{"compound": "RhCu", "space_group": "Pmmn", "method": "r2SCAN", "plasma energy [eV]": 5.08, "root mean square (RMS) electron velocity on the Fermi surface [×10⁵ m/s]": 3.47, "figure of merit ρ0λ [×10⁻¹⁶ Ω m²]": 7.39, "minimum plasma frequency [eV]": 4.27, "plasma frequency along the direction where it is highest [eV]": 6.04, "ρλ along the most favorable axis [×10⁻¹⁶ Ω m²]": 5.96}
{"compound": "Mg12Pd5Ga2", "space_group": "C2/m", "method": "r2SCAN", "plasma energy [eV]": 4.52, "root mean square (RMS) electron velocity on the Fermi surface [×10⁵ m/s]": 6.86, "figure of merit ρ0λ [×10⁻¹⁶ Ω m²]": 17.4, "minimum plasma frequency [eV]": 3.94, "plasma frequency along the direction where it is highest [eV]": 4.97, "ρλ along the most favorable axis [×10⁻¹⁶ Ω m²]": 14.6}
{"compound": "Hf2ZrNi3PdAs4", "space_group": "Pm", "method": "r2SCAN", "plasma energy [eV]": 1.01, "root mean square (RMS) electron velocity on the Fermi surface [×10⁵ m/s]": 2.54, "figure of merit ρ0λ [×10⁻¹⁶ Ω m²]": 129, "minimum plasma frequency [eV]": 0.78, "plasma frequency along the direction where it is highest [eV]": 1.23, "ρλ along the most favorable axis [×10⁻¹⁶ Ω m²]": 86.6}
{"compound": "Mg6Pd2Sn", "space_group": "Immm", "method": "r2SCAN", "plasma energy [eV]": 4.11, "root mean square (RMS) electron velocity on the Fermi surface [×10⁵ m/s]": 5.78, "figure of merit ρ0λ [×10⁻¹⁶ Ω m²]": 18.5, "minimum plasma frequency [eV]": 3.81, "plasma frequency along the direction where it is highest [eV]": 4.43, "ρλ along the most favorable axis [×10⁻¹⁶ Ω m²]": 16.4}
{"compound": "LaAmO4", "space_group": "R-3m", "method": "r2SCAN", "plasma energy [eV]": 1.53, "root mean square (RMS) electron velocity on the Fermi surface [×10⁵ m/s]": 1.84, "figure of merit ρ0λ [×10⁻¹⁶ Ω m²]": 45.3, "minimum plasma frequency [eV]": 0.32, "plasma frequency along the direction where it is highest [eV]": 1.86, "ρλ along the most favorable axis [×10⁻¹⁶ Ω m²]": 30.7}
{"compound": "Sc5PTe5", "space_group": "C2/m", "method": "r²SCAN+rVV10", "plasma energy [eV]": 2.87, "root mean square (RMS) electron velocity on the Fermi surface [×10⁵ m/s]": 4.27, "figure of merit ρ0λ [×10⁻¹⁶ Ω m²]": 26.7, "minimum plasma frequency [eV]": 2.42, "plasma frequency along the direction where it is highest [eV]": 3.27, "ρλ along the most favorable axis [×10⁻¹⁶ Ω m²]": 23.1}
{"compound": "CoRh9Ir2", "space_group": "P4/mmm", "method": "r2SCAN", "plasma energy [eV]": 5.53, "root mean square (RMS) electron velocity on the Fermi surface [×10⁵ m/s]": 4.05, "figure of merit ρ0λ [×10⁻¹⁶ Ω m²]": 7.17, "minimum plasma frequency [eV]": 3.68, "plasma frequency along the direction where it is highest [eV]": 6.25, "ρλ along the most favorable axis [×10⁻¹⁶ Ω m²]": 5.80}
{"compound": "Sr3InN", "space_group": "Pm-3m", "method": "r²SCAN+rVV10", "plasma energy [eV]": 1.97, "root mean square (RMS) electron velocity on the Fermi surface [×10⁵ m/s]": 2.79, "figure of merit ρ0λ [×10⁻¹⁶ Ω m²]": 38.1}
{"compound": "Th2Au", "space_group": "I4/mcm", "method": "r2SCAN", "plasma energy [eV]": 3.90, "root mean square (RMS) electron velocity on the Fermi surface [×10⁵ m/s]": 3.75, "figure of merit ρ0λ [×10⁻¹⁶ Ω m²]": 13.3, "minimum plasma frequency [eV]": 3.63, "plasma frequency along the direction where it is highest [eV]": 4.38, "ρλ along the most favorable axis [×10⁻¹⁶ Ω m²]": 11.3}
{"compound": "L21 Ru2CrSn", "method": "r2SCAN", "plasma energy [eV]": 0.31, "root mean square (RMS) electron velocity on the Fermi surface [×10⁵ m/s]": 1.58}
{"compound": "LaTh3Bi4", "space_group": "Cmmm", "method": "r²SCAN+rVV10", "plasma energy [eV]": 3.91, "root mean square (RMS) electron velocity on the Fermi surface [×10⁵ m/s]": 5.54, "figure of merit ρ0λ [×10⁻¹⁶ Ω m²]": 18.5, "minimum plasma frequency [eV]": 3.88, "plasma frequency along the direction where it is highest [eV]": 3.95, "ρλ along the most favorable axis [×10⁻¹⁶ Ω m²]": 18.0}
{"compound": "Sc4CoAu3", "space_group": "P4/mmm", "method": "r2SCAN", "plasma energy [eV]": 5.02, "root mean square (RMS) electron velocity on the Fermi surface [×10⁵ m/s]": 5.90, "figure of merit ρ0λ [×10⁻¹⁶ Ω m²]": 12.2, "minimum plasma frequency [eV]": 3.94, "plasma frequency along the direction where it is highest [eV]": 5.48, "ρλ along the most favorable axis [×10⁻¹⁶ Ω m²]": 10.2}
{"compound": "Sc4Rh7Si6", "space_group": "Im-3m", "method": "r2SCAN", "plasma energy [eV]": 2.82, "root mean square (RMS) electron velocity on the Fermi surface [×10⁵ m/s]": 3.09, "figure of merit ρ0λ [×10⁻¹⁶ Ω m²]": 20.4}
{"compound": "BaMn3(BO3)4", "space_group": "R32", "method": "r²SCAN+U", "plasma energy [eV]": 0.92, "root mean square (RMS) electron velocity on the Fermi surface [×10⁵ m/s]": 1.59, "figure of merit ρ0λ [×10⁻¹⁶ Ω m²]": 96.4, "minimum plasma frequency [eV]": 0.80, "plasma frequency along the direction where it is highest [eV]": 1.13, "ρλ along the most favorable axis [×10⁻¹⁶ Ω m²]": 64.2}
{"compound": "Mn2NiRh9", "space_group": "P4/mmm", "method": "r2SCAN", "plasma energy [eV]": 4.60, "root mean square (RMS) electron velocity on the Fermi surface [×10⁵ m/s]": 3.20, "figure of merit ρ0λ [×10⁻¹⁶ Ω m²]": 8.23, "minimum plasma frequency [eV]": 3.64, "plasma frequency along the direction where it is highest [eV]": 5.01, "ρλ along the most favorable axis [×10⁻¹⁶ Ω m²]": 7.03}
{"compound": "Er7Ni2Te2", "space_group": "Imm2", "method": "r2SCAN", "plasma energy [eV]": 2.09, "root mean square (RMS) electron velocity on the Fermi surface [×10⁵ m/s]": 2.51, "figure of merit ρ0λ [×10⁻¹⁶ Ω m²]": 30.5, "minimum plasma frequency [eV]": 1.01, "plasma frequency along the direction where it is highest [eV]": 3.27, "ρλ along the most favorable axis [×10⁻¹⁶ Ω m²]": 13.5}
{"compound": "Ca2Pt9Ga6", "space_group": "P6/mmm", "method": "r2SCAN", "plasma energy [eV]": 5.68, "root mean square (RMS) electron velocity on the Fermi surface [×10⁵ m/s]": 8.43, "figure of merit ρ0λ [×10⁻¹⁶ Ω m²]": 14.2, "minimum plasma frequency [eV]": 3.58, "plasma frequency along the direction where it is highest [eV]": 8.43, "ρλ along the most favorable axis [×10⁻¹⁶ Ω m²]": 7.30}
{"compound": "SrCo2P2N", "space_group": "I4/mmm", "method": "r2SCAN", "plasma energy [eV]": 3.31, "root mean square (RMS) electron velocity on the Fermi surface [×10⁵ m/s]": 4.06, "figure of merit ρ0λ [×10⁻¹⁶ Ω m²]": 19.6, "minimum plasma frequency [eV]": 3.01, "plasma frequency along the direction where it is highest [eV]": 3.45, "ρλ along the most favorable axis [×10⁻¹⁶ Ω m²]": 17.8}
{"compound": "Ba3Ag4Sn2", "space_group": "C2/m", "method": "r2SCAN", "plasma energy [eV]": 2.19, "root mean square (RMS) electron velocity on the Fermi surface [×10⁵ m/s]": 3.57, "figure of merit ρ0λ [×10⁻¹⁶ Ω m²]": 40.8, "minimum plasma frequency [eV]": 0.84, "plasma frequency along the direction where it is highest [eV]": 2.83, "ρλ along the most favorable axis [×10⁻¹⁶ Ω m²]": 25.6}
{"compound": "ScCrNi4", "space_group": "F-43m", "method": "r2SCAN", "plasma energy [eV]": 3.14, "root mean square (RMS) electron velocity on the Fermi surface [×10⁵ m/s]": 2.51, "figure of merit ρ0λ [×10⁻¹⁶ Ω m²]": 13.8, "spin polarization P of the electric current [%]": -7}
{"compound": "ZrVNi", "space_group": "Imma", "method": "r2SCAN", "plasma energy [eV]": 2.90, "root mean square (RMS) electron velocity on the Fermi surface [×10⁵ m/s]": 2.02, "figure of merit ρ0λ [×10⁻¹⁶ Ω m²]": 12.8, "minimum plasma frequency [eV]": 2.62, "plasma frequency along the direction where it is highest [eV]": 3.30, "ρλ along the most favorable axis [×10⁻¹⁶ Ω m²]": 10.6}
{"compound": "TlCuMnS3", "space_group": "P21/m", "method": "r2SCAN", "plasma energy [eV]": 1.91, "root mean square (RMS) electron velocity on the Fermi surface [×10⁵ m/s]": 3.02, "figure of merit ρ0λ [×10⁻¹⁶ Ω m²]": 44.0, "minimum plasma frequency [eV]": 0.97, "plasma frequency along the direction where it is highest [eV]": 2.64, "ρλ along the most favorable axis [×10⁻¹⁶ Ω m²]": 24.2}
{"compound": "SrPt3Al9", "space_group": "R32", "method": "r2SCAN", "plasma energy [eV]": 3.31, "root mean square (RMS) electron velocity on the Fermi surface [×10⁵ m/s]": 5.79, "figure of merit ρ0λ [×10⁻¹⁶ Ω m²]": 29.2, "minimum plasma frequency [eV]": 2.21, "plasma frequency along the direction where it is highest [eV]": 3.74, "ρλ along the most favorable axis [×10⁻¹⁶ Ω m²]": 23.6}
{"compound": "YMg6Al", "space_group": "Amm2", "method": "r2SCAN", "plasma energy [eV]": 4.63, "root mean square (RMS) electron velocity on the Fermi surface [×10⁵ m/s]": 6.09, "figure of merit ρ0λ [×10⁻¹⁶ Ω m²]": 14.9, "minimum plasma frequency [eV]": 4.33, "plasma frequency along the direction where it is highest [eV]": 4.97, "ρλ along the most favorable axis [×10⁻¹⁶ Ω m²]": 13.9}